Calculated properties

scalar-relativistic LDA predicts that a two-atom system of uncharged Sc and Tl in free space (lowest electronic state found, relative to the separate atoms) (remark: not checked against measurements) has a pair potential V(r) at r = 0.7 Å of 739.6 eV, a pair potential V(r) at r = 0.8 Å of 442.4 eV and a pair potential V(r) at r = 0.9 Å of 276.1 eV.

scalar-relativistic LDA predicts that a two-atom system of uncharged Ca and Lu in free space (lowest electronic state found, relative to the separate atoms) (remark: not checked against measurements) has a pair potential V(r) at r = 2.2 Å of 1.123 eV, a pair potential V(r) at r = 2.4 Å of 0.293 eV, a pair potential V(r) at r = 2.6 Å of -0.270 eV and a pair potential V(r) at r = 2.8 Å of -0.554 eV.

scalar-relativistic CCSD(T) gives a two-atom system of uncharged Co and Xe in free space (lowest electronic state found, relative to the separate atoms) (remark: not checked against measurements; less sure, as one determinant describes the pair poorly) a pair potential V(r) at r = 1.2 Å of 66.68 eV, a pair potential V(r) at r = 2 Å of 2.899 eV, a pair potential V(r) at r = 2.4 Å of 0.956 eV and a pair potential V(r) at r = 2.6 Å of 0.744 eV.

scalar-relativistic ωB97M-V gives a two-atom system of uncharged Ag and Hg in free space (lowest electronic state found, relative to the separate atoms) (remark: not checked against measurements) a pair potential V(r) at r = 0.9 Å of 486.9 eV, a pair potential V(r) at r = 1 Å of 311.4 eV, a pair potential V(r) at r = 1.1 Å of 202.8 eV, a pair potential V(r) at r = 1.2 Å of 133.4 eV, a pair potential V(r) at r = 1.3 Å of 88.77 eV and a pair potential V(r) at r = 1.4 Å of 59.06 eV.

scalar-relativistic MP2 gives a two-atom system of uncharged V and Y in free space (lowest electronic state found, relative to the separate atoms) (remark: not checked against measurements; far from CCSD(T), as second order isn't enough) a pair potential V(r) at r = 1.3 Å of 25.03 eV, a pair potential V(r) at r = 1.4 Å of 13.87 eV, a pair potential V(r) at r = 1.5 Å of 6.850 eV and a pair potential V(r) at r = 1.6 Å of 2.727 eV.

scalar-relativistic r2SCAN predicts that a two-atom system of uncharged V and Cs in free space (lowest electronic state found, relative to the separate atoms) (remark: not checked against measurements; r2SCAN's free V atom has a configuration that isn't the lowest in CCSD(T)) has a pair potential V(r) at r = 2.8 Å of -0.414 eV.

scalar-relativistic PBE0 predicts that a neutral Rb atom interacting with a second neutral Rb atom in vacuum (lowest electronic state found, relative to the separate atoms) (remark: not checked against measurements) has a pair potential V(r) at r = 3.5 Å of -0.238 eV.

scalar-relativistic ωB97M-V gives a two-atom system of uncharged S and Pt in free space (lowest electronic state found, relative to the separate atoms) (remark: not checked against measurements) a pair potential V(r) at r = 0.7 Å of 569.3 eV, a pair potential V(r) at r = 0.8 Å of 345.9 eV and a pair potential V(r) at r = 0.9 Å of 210.0 eV.

scalar-relativistic CCSD(T) gives a two-atom system of uncharged Xe and Re in free space (lowest electronic state found, relative to the separate atoms) (remark: not checked against measurements) a pair potential V(r) at r = 0.5 Å of 4299.1 eV, a pair potential V(r) at r = 0.6 Å of 2384.8 eV, a pair potential V(r) at r = 0.7 Å of 1380.2 eV, a pair potential V(r) at r = 0.8 Å of 824.6 eV, a pair potential V(r) at r = 0.9 Å of 515.3 eV and a pair potential V(r) at r = 1 Å of 332.0 eV.

scalar-relativistic PBE0 predicts that an isolated pair of neutral Ir and Pb atoms (lowest electronic state found, relative to the separate atoms) (remark: not checked against measurements) has a pair potential V(r) at r = 0.45 Å of 8212.6 eV, a pair potential V(r) at r = 0.5 Å of 5702.8 eV, a pair potential V(r) at r = 0.6 Å of 2979.8 eV, a pair potential V(r) at r = 0.7 Å of 1674.8 eV, a pair potential V(r) at r = 0.8 Å of 982.6 eV and a pair potential V(r) at r = 0.9 Å of 596.9 eV.

scalar-relativistic r2SCAN predicts that a two-atom system of uncharged V and I in free space (lowest electronic state found, relative to the separate atoms) (remark: not checked against measurements) has a pair potential V(r) at r = 0.7 Å of 637.6 eV, a pair potential V(r) at r = 0.8 Å of 401.9 eV and a pair potential V(r) at r = 0.9 Å of 264.8 eV.

scalar-relativistic MP2 predicts that a two-atom system of uncharged Be and Na in free space (lowest electronic state found, relative to the separate atoms) (remark: not checked against measurements) has a pair potential V(r) at r = 0.25 Å of 708.5 eV, a pair potential V(r) at r = 0.3 Å of 498.3 eV, a pair potential V(r) at r = 0.35 Å of 373.1 eV, a pair potential V(r) at r = 0.4 Å of 282.3 eV, a pair potential V(r) at r = 0.45 Å of 212.4 eV and a pair potential V(r) at r = 0.5 Å of 159.8 eV.